With r2SCAN+rVV10, we obtain for a surface F atom (bonded to 2 Al; 2.4 Å below the adsorbate-free surface's top heavy atom) beside intact adsorbed BCl3 on F-terminated amorphous Al₂O₃ (7.2 F nm⁻²) (coverage 0.90 per nm²) (remark: one small patch, and a learned potential made the glass; the surface is metastable, as it has a lower form; partly dissociated, with a bond stretched by over 18%; at best metastable, as a reacted form is lower; a bond of the surface opens) a shortest F–Al bond of 1.80 Å and a longest F–Al bond length of 1.92 Å.